Computed values

Crystal, Space group, Theory, Heat of formation [eV atom⁻¹]
tetragonal Ba2Sr2P2O, "I4/mmm, #139", hybrid DFT (HSE06), -1.67